[PBEsol] CuYS2 (#14), zirconium-for-yttrium substitution, substituted fraction x = 1/8 (remark: doubtful: the moment doesn't fit the electron count, so bands are partly filled on this k-mesh): calculated widest gap in the density of states around EF = 0.962 eV, calculated HOMO-LUMO gap = 0.000 eV
[r2SCAN] CdAs2 (I4122), Bi substituting for As, 25% Bi: calculated widest gap in the density of states around EF = 0.319 eV, calculated HOMO-LUMO gap = 0.319 eV; vs experiment: undoped CdAs2 (tetragonal, I4122): band gap 1.0 eV
[HSE06] YCo3O6 (C2/m), Ir substituting for Co (site 1 of 2), 1 in 9: calculated widest gap in the density of states around EF = 2.939 eV, calculated HOMO-LUMO gap = 2.939 eV
[HISS] SO3 (sulphur trioxide) (#14), tin-for-sulfur substitution, substituted fraction x = 1/8 (remark: doubtful): calculated widest gap in the density of states around EF = 4.693 eV
[HSE06] xilingolite (Bi2Pb3S6): calculated widest gap in the density of states around EF = 1.141 eV, calculated HOMO-LUMO gap = 1.141 eV
[PBEsol] Ba5SnS6 (C2/m), neutral Ba interstitial, 36-atom cell (remark: doubtful): calculated widest gap in the density of states around EF = 0.613 eV
[HSE06] MnNa2GeO4 (#7), neutral manganese vacancy defect, 32-atom host supercell (remark: doubtful): calculated widest gap in the density of states around EF = 2.094 eV
[HSE06] Ge6SSe3Te2 (#156), iodine-for-tellurium substitution (site 2 of 2), substituted fraction x = 1/6: calculated widest gap in the density of states around EF = 0.662 eV, calculated HOMO-LUMO gap = 0.000 eV
[r2SCAN+rVV10] SnPbLi2S2Se2 (#5), neutral sulfur vacancy defect, 32-atom host supercell: calculated widest gap in the density of states around EF = 1.939 eV, calculated HOMO-LUMO gap = 1.939 eV
[AM05] orthorhombic calcium zirconate: calculated widest gap in the density of states around EF = 4.010 eV, calculated HOMO-LUMO gap = 4.010 eV
[DD-r2SCANH] davemaoite (calcium metasilicate) (#221): calculated widest gap in the density of states around EF = 7.256 eV, calculated HOMO-LUMO gap = 7.256 eV
[HSE06] Zn3AsBr2I (#6), tellurium-for-iodine substitution, substituted fraction x = 1/4: calculated widest gap in the density of states around EF = 1.867 eV, calculated HOMO-LUMO gap = 0.000 eV